compound & symmetry & method & mean distance from Cs to its 8 nearest neighbours [Å] & mean distance from Rb to its 8 nearest neighbours [Å] \\
\hline
Cs3RbBr8 & Cm & HSE06 hybrid DFT & 3.758 & 3.690 \\
CsRbBr$_{4}$ & C2/m & HSE06 hybrid DFT & 3.738 & 3.663 \\